Simulation summary

According to r²SCAN, Ti3Ge (space group Pm-3n, #223) has a formation energy of -0.44 eV per atom.